monoclinic Cd3MnMg4S4Te4 (#8), +3% strain applied along the [010] axis by DFT-PBEsol (remark: doubtful) → harmonic mean of the directional hole effective masses 0.473 m₀
tetragonal Au2BeF4 (#121) by TASK → harmonic mean of the directional hole effective masses 1.423 m₀
monoclinic BaSiTe3 (#12) by PBEsol+D3(BJ) (remark: doubtful) → harmonic mean of the directional hole effective masses 0.461 m₀
V2MoO8 (Cmm2), -1.5% uniaxial strain along [100] by GLLB-SC → harmonic mean of the directional hole effective masses 2.306 m₀